When Cu₄MoW₃O₁₄ (space group P1, No. 1) is calculated with r²SCAN, the energy of mixing ΔE_mix (reference states: Cu₂Mo₂O₇ and Cu₂W₂O₇, both in space group P1̄) is -2.661 meV per atom.